Computed values

According to DFT (LDA), BiSbS3 in Immm, #71 (remark: doubtful) has a near-Fermi-level density of states (DOS, window half-width ≈ 0.2 eV) of 0.390 states/eV per atom.
According to DFT-r2SCAN, PbTi2ZrO6 in P4/mmm, #123 has a near-Fermi-level density of states (DOS, window half-width ≈ 0.2 eV) of 0.542 states/eV per atom, a spin polarization ratio near the Fermi energy of 69.26 % and a largest atomic spin magnetic moment of 0.455 Bohr magnetons.
At the DFT-PBEsol level, V4CN3 in Pm-3m shows a near-Fermi-level density of states (DOS, window half-width ≈ 0.2 eV) of 0.718 states/eV per atom.
At the DFT (LDA) level, RhPd2Ni in Pmm2, #25 shows a near-Fermi-level density of states (DOS, window half-width ≈ 0.2 eV) of 1.920 states/eV per atom, a mean magnitude of the group velocity on the Fermi surface of 2.088 10⁵ m/s, a spin polarization ratio near the Fermi energy of -8.04 % and a largest atomic spin magnetic moment of 0.456 Bohr magnetons.
At the revTPSS level, Ti6IrAu in Pm-3 shows a near-Fermi-level density of states (DOS, window half-width ≈ 0.2 eV) of 1.203 states/eV per atom.
According to DFT (LDA), MnFe2 in P-3m1 has a near-Fermi-level density of states (DOS, window half-width ≈ 0.2 eV) of 1.580 states/eV per atom, a mean magnitude of the group velocity on the Fermi surface of 3.060 10⁵ m/s, a Hill shear modulus of 178.4 GPa, an isotropic Young's modulus in the Voigt–Reuss–Hill (VRH) scheme of 455.6 GPa, an elastic stiffness c11 of 622.1 GPa and an elastic stiffness c12 of 224.4 GPa.
At the PBE+D3 level, indium monoarsenide in P4/mmm, #123 shows a near-Fermi-level density of states (DOS, window half-width ≈ 0.2 eV) of 0.520 states/eV per atom and a mean magnitude of the group velocity on the Fermi surface of 10.77 10⁵ m/s.
At the DFT-r2SCAN level, RuCu2 in Fm-3m (remark: doubtful) shows a near-Fermi-level density of states (DOS, window half-width ≈ 0.2 eV) of 0.450 states/eV per atom and a spin polarization ratio near the Fermi energy of -47.93 %.
According to rev-vdW-DF2, 1T-tantalum(IV) selenide (-1% (0001) biaxial strain) has a near-Fermi-level density of states (DOS, window half-width ≈ 0.2 eV) of 0.495 states/eV per atom, a mean magnitude of the group velocity on the Fermi surface of 5.611 10⁵ m/s, an E_strained − E_unstrained of 2.183 meV/atom and an average in-plane stress (σ_xx + σ_yy)/2 (tensile > 0) of -1.581 GPa.
According to DFT (LDA), SiGe in R-3m has a near-Fermi-level density of states (DOS, window half-width ≈ 0.2 eV) of 0.455 states/eV per atom and a mean magnitude of the group velocity on the Fermi surface of 11.07 10⁵ m/s.
At the LAK level, ordered Hf0.5Zr0.5WCr in Imm2, #44 shows a near-Fermi-level density of states (DOS, window half-width ≈ 0.2 eV) of 0.457 states/eV per atom.
According to DFT-r2SCAN, AuCuSnBi in P3m1, #156 has a near-Fermi-level density of states (DOS, window half-width ≈ 0.2 eV) of 0.420 states/eV per atom.
According to DFT-PBE, Re3B in Cmcm, #63 has a near-Fermi-level density of states (DOS, window half-width ≈ 0.2 eV) of 0.571 states/eV per atom.
According to DFT-PBE, Hf2W3N5 in R-3m, #166 (remark: doubtful) has a near-Fermi-level density of states (DOS, window half-width ≈ 0.2 eV) of 0.499 states/eV per atom.
According to DFT-PBEsol, SrZn5 in P6/mmm, #191 has a near-Fermi-level density of states (DOS, window half-width ≈ 0.2 eV) of 0.374 states/eV per atom.
According to DFT-PBE, ordered W0.5Mo0.5 in Cmmm, #65 (under biaxial strain of +1.5% in the (010) plane, other dimensions fixed) has a near-Fermi-level density of states (DOS, window half-width ≈ 0.2 eV) of 0.549 states/eV per atom, a mean magnitude of the group velocity on the Fermi surface of 7.425 10⁵ m/s and an average in-plane stress (σ_xx + σ_yy)/2 (tensile > 0) of 9.025 GPa.
According to DFT-PBEsol, Mn2NiCuSb2 in R3m, #160 has a near-Fermi-level density of states (DOS, window half-width ≈ 0.2 eV) of 0.393 states/eV per atom, a spin polarization ratio near the Fermi energy of -4.50 % and a largest atomic spin magnetic moment of 3.850 Bohr magnetons.
According to DFT-r2SCAN, MnCoPd3Ni3 in P-4m2 (-2% biaxial strain in the (001) plane) has a near-Fermi-level density of states (DOS, window half-width ≈ 0.2 eV) of 0.669 states/eV per atom, a spin polarization ratio near the Fermi energy of -59.91 %, a largest atomic spin magnetic moment of 3.997 Bohr magnetons, an E_strained − E_unstrained of 9.217 meV/atom and an average in-plane stress (σ_xx + σ_yy)/2 (tensile > 0) of -5.930 GPa.
At the WC level, FeCoMnNi in Pmmm, #47 shows a near-Fermi-level density of states (DOS, window half-width ≈ 0.2 eV) of 1.370 states/eV per atom, a spin polarization ratio near the Fermi energy of 37.85 % and a largest atomic spin magnetic moment of 1.620 Bohr magnetons.
At the DFT (LDA) level, TiTaNb2N4 in P3m1, #156 shows a near-Fermi-level density of states (DOS, window half-width ≈ 0.2 eV) of 0.257 states/eV per atom.
At the DFT-PBEsol level, Pb2Si3C3Sn2 in R3m shows a near-Fermi-level density of states (DOS, window half-width ≈ 0.2 eV) of 0.221 states/eV per atom.
At the DFT-PBE level, Hf3P2S3 in P-62m, #189 shows a near-Fermi-level density of states (DOS, window half-width ≈ 0.2 eV) of 0.147 states/eV per atom.
According to DFT (LDA), Co3Pt2Cu3 in P4mm, #99 ([001], [110] shear strain component = +3.6%) has a near-Fermi-level density of states (DOS, window half-width ≈ 0.2 eV) of 0.910 states/eV per atom, a spin polarization ratio near the Fermi energy of -51.78 % and a largest atomic spin magnetic moment of 1.644 Bohr magnetons.
According to DFT-PBEsol, ordered NiGe0.25Si0.75 in R3, #146 (-3.6% (0001) biaxial strain) has a near-Fermi-level density of states (DOS, window half-width ≈ 0.2 eV) of 0.476 states/eV per atom.